Simulation summary

rev-vdW-DF2 gives the band of the bend of CH bonded to two C and Ru (mixed with the C-C stretch of CH bonded to two C and Ru; the highest in wavenumber of 7 such; 3 modes per cell) at the reacting site after the step RuCp2 → C10H9Ru* + H* (RuCp2 dissociates at a C-H bond of a ring) on Ir(111) + 1/4 ML O (fcc hollows, 2×2) (simulation cell of 1.0 nm²) (remark: not checked against measurements; the product may have lower forms) a per-cell infrared absorption intensity for light polarized normal to the surface of 2.8 km/mol.

LAK on r²SCAN geometries gives an O atom (bonded to 1 Ga and 2 Zn; 1.74 Å from the defect) at interstitial H (charge -1; as a hydroxyl; nearest metals Zn at 2.5 Å, Zn at 2.6 Å, Ga at 2.6 Å, Zn at 2.7 Å and Zn at 3.0 Å) in amorphous In-Ga-Zn oxide (In:Ga:Zn = 5:1:6) (remark: such values missed their lab check; a learned potential made the glass; it may ionize in a larger cell; metals trap two of the electrons, and in HSE06 such forms are almost never as stable as charge +1; includes a lasting rearrangement of the glass) a ¹⁷O quadrupole coupling constant (C_Q) of 4.04 MHz.